DFT results

AFQMC predicts that GaAl₂NP₂ in Imm2, No. 44 has an E_coh per atom of 4.384 eV atom⁻¹. PBEsol predicts that the (110) surface of HgZnO₂ in I-42d, No. 122 (film thickness 5.3 Å) has a VBM depth below vacuum of 6.16 eV. evGW0@PBEsol gives K3ScH6 in C2/m a calculated band-gap energy of 6.33 eV. vdW-DF gives a neutral La vacancy in La2Pd4Zn3In in P-4m2 (30-atom cell) a DOS near EF (about ±0.4 eV) of 0.560 states/eV per atom. PBEsol predicts that the (11-20) surface of Fe₃CoNi₃ in R3m, No. 160 (film thickness 4.9 Å) has a specific surface energy of 2.68 J m-2. HSE06 predicts that Zr incorporated on the Ca sublattice (next to 6 Au and 2 Pd) in Ca₆PdAu₅ in C2/m, No. 12 (1 of 18 replaced) has a DOS near EF (about ±0.4 eV) of 0.498 states/eV per atom. HSE06 gives the (010) surface of Sc₃Ir₂Co in Cmmm, No. 65 (film thickness 20.1 Å) (remark: doubtful: it includes the strain energy of another functional's geometry) a specific surface energy of 1.96 J m-2. PBEsol predicts that Ba substituting for Rb in Rb2TeO2F4 in I4/m (1 in 8) has a substitution energy of -1.65 eV. HSE06 gives Mg₃BeGe₄P₈ in C2, No. 5 an average volume per atom of 20.8 A^3/atom. r2SCAN predicts that a neutral B vacancy defect in Ca₃Ir₂B in C2/c, No. 15 (24-atom supercell) has a mean radial displacement of the defect's first coordination shell (positive outward) of -0.074 Å and a max. displacement of host atoms of 0.249 Å. HSE06 predicts that a neutral Mo vacancy defect in Ti₂MoSi₂ in P4/mbm, No. 127 (40-atom supercell) has a DOS near EF (about ±0.4 eV) of 0.345 states/eV per atom. PBEsol predicts that a neutral N interstitial in Hf3GaN in Cmcm (30-atom cell) has a DOS near EF (about ±0.4 eV) of 0.454 states/eV per atom.